Simulation summary

| formula | system | method | remark | result |
|---|---|---|---|---|
| SiH<sub>2</sub>Cl(a) → SiH<sub>2</sub>(a) + Cl(a) on the W(110) facet | - | r2SCAN+rVV10//rev-vdW-DF2 | not checked against measurements | reaction energy with each species adsorbed separately -0.89 eV |
| clean Mo(110) surface | reaction [C4H9S]* + GaCl3 → Cl* + [C4H9S]GaCl2* at a full inhibitor layer of butanethiol (bound by BuSH → C4H9S* + ½ H2; 5.9 per nm²), 1.54 nm² surface unit cell | r2SCAN+rVV10 | not checked against measurements | ΔE, separated reactants → adsorbed products -1.12 eV; overall energy change of reaction from isolated reactants to isolated products 1.10 eV |
| CHCHC(O)CHC(a) → CCHC(O)CHC(a) + H(a) on the Ru(0001) facet | - | optB88-vdW//rev-vdW-DF2 | not checked against measurements | reaction energy with each species adsorbed separately -0.25 eV |
| clean Cu(111) surface | reaction Hf(NMe2)4 → Hf(NMe2)3* + NMe2* (Hf(NMe2)4 = tetrakis(dimethylamido)hafnium) at a full inhibitor layer of butyl(dimethylamino)dimethylsilane (bound by SiMe2(nBu)(NMe2) → SiC8H20N* + ½ H2; 1.3 per nm²), 1.48 nm² surface unit cell | r2SCAN+rVV10 | not checked against measurements; the inhibitors move aside, over an unknown barrier | ΔE, separated reactants → adsorbed products 0.22 eV |
| normal-density amorphous SiO<sub>2</sub> generated by bond switching | reaction Si-O + NH3 → Si-NH2 + H-O of one molecule with one Si-O bond, lowest value found among bonds of this type | rev-vdW-DF2 on r2SCAN+rVV10 geometries | the same calculation in r2SCAN+rVV10 missed its lab check on reaction energies; the glass is a bond-switching model | net reaction energy E<sub>rxn</sub> (reference: molecule in vacuum and empty glass matrix, negative values favorable) -0.25 eV |
| reaction Rh(C2H4)2(acac)* → Rh(CH3C(O)CHC(CH2)O)(C2H4)2* + H* on Rh(111) precovered with 23.5 B per nm² | 1.57 nm² cell, acac: acetylacetonate | optB88-vdW//rev-vdW-DF2 | this method puts whole depositions too far uphill; an adsorbed state may be short-lived; the surface itself rearranges; the layer rearranges into a lower form than its reference; the layer has a lower arrangement that the search missed; the search may have missed a lower arrangement of the layer | reaction energy with each species adsorbed separately -2.04 eV |
| a-SiBCN containing 8 at.% H (Si<sub>28</sub>B<sub>24</sub>N<sub>54</sub>C<sub>8</sub>H<sub>10</sub> cell) | reaction Si-N + HF → Si-F + H-N of one molecule with one Si-N bond, at one Si–N bond (1.86 Å) chosen for its low-lying transition state, where the attacked Si has 3 N and 1 C neighbors and the leaving N has 3 Si, at 107° and 119° to the bond | rev-vdW-DF2 on r2SCAN+rVV10 geometries | the same calculation in r2SCAN+rVV10 missed its lab check on reaction energies; the glass is a bond-switching model; this glass's gap and easiest reactions may be those of defects; the attacked bond doesn't fully break | net reaction energy E<sub>rxn</sub> (reference: molecule in vacuum and empty glass matrix, negative values favorable) -1.97 eV |
| the reaction BC* → B* + C* on Ir(111) | - | optB88-vdW//rev-vdW-DF2 | not checked against measurements | reaction energy with each species adsorbed separately -0.35 eV |
| dissociation of adsorbed ScI into adsorbed Sc and adsorbed I on Al/Sc-terminated Al<sub>3</sub>Sc(111) | - | RPBE//rev-vdW-DF2 | this method puts whole depositions too far uphill | reaction energy with each species adsorbed separately 0.92 eV |
| Si(100)-(2×1), with one F on each dimer atom | etch step (*Si)GeF3 + F(g) → *Si• + GeF4(g) (F• breaking the last Ge-Si back bond, from the Ge side; once the site has reacted with 2 F2; Ge in place of the reacting Si atom), 1.18 nm² cell | HSE06-D3(BJ)//r2SCAN+rVV10 with a ωB97M-V cluster correction | not checked against measurements; its electronic state is in doubt | reaction energy from the separated reactants to the adsorbed products, before desorption -3.20 eV; desorption energy (E<sub>des</sub>) of the gas-phase product 0.45 eV |
| formation of Al(CH<sub>3</sub>CH(CH<sub>2</sub>)CH<sub>3</sub>)* and Me-amd* from the adsorbed Al(CH<sub>3</sub>CH(CH<sub>2</sub>)CH<sub>3</sub>)(Me-amd) complex on aluminum/cobalt-terminated CoAl(110) | Me-amd: N,N'-dimethylacetamidinate | RPBE//rev-vdW-DF2 | this method puts whole depositions too far uphill | reaction energy with each species adsorbed separately -0.19 eV |
| the reaction H2* → 2 H* on Si/Ti-terminated C54-TiSi2(131) (axes a < b < c) | - | rev-vdW-DF2 | not checked against measurements | reaction energy with each species adsorbed separately -0.09 eV |
| β-Si<sub>3</sub>N<sub>4</sub>(0001) with 6.0 × 10¹⁴ NH<sub>2</sub>/cm² and 6.0 × 10¹⁴ NH/cm² | etch step (*N)2TiF2 + H2O(g) → (*N)TiF2(OH) + *NH (H2O breaking the Ti-N back bond; once the site has reacted with 1 HF; Ti in place of the reacting Si atom; the site also has a dative bond to *NH2), 1.50 nm² supercell | rev-vdW-DF2//r2SCAN+rVV10 | not checked against measurements; other bonds change too | relative energy of the product at the best site found (separated reactants as zero) -1.14 eV |
| pristine TiN(100) | reaction triazole → C2H2N3* + H* (by N-H scission, with the H going to the surface's N; triazole = 1,2,4-triazole), 1.16 nm² surface unit cell | RPBE//r2SCAN+rVV10 | not checked against measurements | reaction energy with the products still adsorbed and the surface annealed, referenced to the separated reactants -0.30 eV |
| amorphous Al<sub>2</sub>O<sub>3</sub> with 7.2 OH per 100 Å² of surface | reaction Hf(NEtMe)4 → Hf(NEtMe)3* + NEtMe* (Hf(NEtMe)4 = tetrakis(ethylmethylamido)hafnium), 2.22 nm² surface unit cell | rev-vdW-DF2//r2SCAN+rVV10 | not checked against measurements; one patch of a glass that a learned potential made; the slab has a lower form | reaction energy with the products still adsorbed and the surface annealed, referenced to the separated reactants -1.27 eV |
| amorphous Si2N2O | reaction Si-O + HBr → Si-Br + H-O of one molecule with one Si-O bond, at one 1.63 Å bond picked as typical, with the attacked Si bonded to 2 O and 2 N, and the leaving O to 2 Si at an angle of 135° to the bond | r2SCAN+rVV10 | this method missed its lab check on reaction energies; a learned potential made the glass | net reaction energy E<sub>rxn</sub> (reference: molecule in vacuum and empty glass matrix, negative values favorable) 2.11 eV |